DFT results

initially bare W(110), after adsorbing 14.2 S per nm² (0.85 nm² cell) was studied in r2SCAN+rVV10 (remark: a rebuilt layer, which a real surface needn't reach; from a provisional projection), where its mean ICOHP per S-W bond, added S with 3 W neighbors equals -3.56 eV and its ICOBI-derived mean bond order of S–W bonds formed by added S having 3 W in the first coordination shell equals 0.59.